Simulation summary

| Compound | Symmetry | Theory | Result |
|---|---|---|---|
| AlCuGa₂La | I-4m2 | r2SCAN meta-GGA | mean Bader atomic volume of lanthanum 22.5 Å3; mean Bader atomic volume of copper 17.0 Å3; mean Bader atomic volume of gallium 22.6 Å3; mean Bader atomic volume of aluminum 11.0 Å3 |
| ordered Cs₀.₅Rb₁.₅O | Pn-3m | r2SCAN+rVV10 | mean Bader atomic volume of cesium 34.2 Å3; mean Bader atomic volume of rubidium 26.4 Å3; mean Bader atomic volume of oxygen 21.3 Å3 |
| HfMgS₆Sc₂ | R3 | r2SCAN meta-GGA | mean Bader atomic volume of magnesium 5.8 Å3; mean Bader atomic volume of scandium 10.2 Å3; mean Bader atomic volume of hafnium 12.3 Å3; mean Bader atomic volume of sulfur 28.6 Å3 |
| BiTl₈ | I4/mmm | r2SCAN meta-GGA | mean Bader atomic volume of thallium 30.1 Å3; mean Bader atomic volume of bismuth 34.0 Å3 |
| NbVP | P-62m | r2SCAN meta-GGA | mean Bader atomic volume of niobium 14.1 Å3; mean Bader atomic volume of vanadium 10.4 Å3; mean Bader atomic volume of phosphorus 17.2 Å3 |
| Mg₉SrZn₃ | C2/m | r2SCAN meta-GGA | mean Bader atomic volume of strontium 21.8 Å3; mean Bader atomic volume of magnesium 13.1 Å3; mean Bader atomic volume of zinc 46.0 Å3 |
| AlF₆InSn | Cm | r2SCAN+rVV10 | mean Bader atomic volume of indium 26.0 Å3; mean Bader atomic volume of aluminum 3.0 Å3; mean Bader atomic volume of tin 21.7 Å3; mean Bader atomic volume of fluorine 14.0 Å3 |
| Ag₂FePd₅ | I4/mmm | r2SCAN meta-GGA | mean Bader atomic volume of iron 10.8 Å3; mean Bader atomic volume of palladium 15.9 Å3; mean Bader atomic volume of silver 15.7 Å3 |
| C₁₅H₁₉NO₂ | P-1 | r2SCAN+rVV10 | mean Bader atomic volume of carbon 7.9 Å3; mean Bader atomic volume of hydrogen 6.4 Å3; mean Bader atomic volume of oxygen 16.2 Å3; mean Bader atomic volume of nitrogen 10.9 Å3 |
| Cd₂Y | P6/mmm | r2SCAN meta-GGA | mean Bader atomic volume of yttrium 18.2 Å3; mean Bader atomic volume of cadmium 27.4 Å3 |
| Mg3Pt2AuGa3 | P-62m | r2SCAN meta-GGA | mean Bader atomic volume of magnesium 5.8 Å3; mean Bader atomic volume of platinum 29.3 Å3; mean Bader atomic volume of gold 26.0 Å3; mean Bader atomic volume of gallium 16.8 Å3 |
| In₅P₃S₃ | Pmm2 | r2SCAN+rVV10 | mean Bader atomic volume of indium 20.4 Å3; mean Bader atomic volume of phosphorus 29.2 Å3; mean Bader atomic volume of sulfur 33.0 Å3 |
| Al₂CuIr₂MnTi₂ | P-4m2 | r2SCAN meta-GGA | mean Bader atomic volume of titanium 8.9 Å3; mean Bader atomic volume of manganese 13.8 Å3; mean Bader atomic volume of iridium 25.8 Å3; mean Bader atomic volume of copper 14.0 Å3; mean Bader atomic volume of aluminum 5.7 Å3 |
| LaPt₃Sn | I4mm | r2SCAN meta-GGA | mean Bader atomic volume of lanthanum 21.0 Å3; mean Bader atomic volume of platinum 21.7 Å3; mean Bader atomic volume of tin 19.1 Å3 |
| Cl₆PbPt | R-3m | r2SCAN+rVV10 | mean Bader atomic volume of lead 25.9 Å3; mean Bader atomic volume of platinum 14.1 Å3; mean Bader atomic volume of chlorine 28.7 Å3 |
| Ti5ZnIn4 | P4/mmm | r2SCAN meta-GGA | mean Bader atomic volume of titanium 13.6 Å3; mean Bader atomic volume of zinc 19.8 Å3; mean Bader atomic volume of indium 24.0 Å3 |